Crystal, Symmetry, Case, Theory, Result
diamond cubic silicon, -, "Cr interstitial, q = +1, S = 5/2, approximately T_d symmetry", r2SCAN on HSE06 geometries, net spin on all the Cr atoms 3.73 electrons; net spin on all the Si atoms 1.27 electrons
β-Ga2O3, C2/m, "Cr on Ga's site, charge 0, spin 3/2, on the Ga site with 6 O at a mean 2.00 Å, about Cs symmetry", DD-PBE0 on HSE06 geometries, net spin on all the Cr atoms 2.86 electrons; net spin on all the Ga atoms 0.03 electrons; net spin on all the O atoms 0.11 electrons
InGaZnO4 (IGZO), No. 10, "Cr-on-Ga substitution, Ga and Zn arranged in rows, 0 charge state, total spin 3/2, symmetry close to Cs", DD-PBE0 on HSE06 geometries, net spin on all the Cr atoms 2.81 electrons; net spin on all the Ga atoms 0.02 electrons; net spin on all the In atoms 0.01 electrons; net spin on all the O atoms 0.15 electrons; net spin on all the Zn atoms 0.01 electrons
wurtzite zinc oxide, No. 186, "Cr-on-Zn substitution, +2 charge state, spin-1, near-C_3v symmetry", DD-PBE0 on HSE06 geometries, net spin on all the Cr atoms 1.88 electrons; net spin on all the O atoms 0.09 electrons; net spin on all the Zn atoms 0.04 electrons
monoclinic hafnium oxide, -, "Cr-on-Hf substitution, charge state -1, total spin 3/2, approximate point group C1", PBEsol on HSE06 geometries, net spin on all the Cr atoms 2.81 electrons; net spin on all the Hf atoms 0.04 electrons; net spin on all the O atoms 0.15 electrons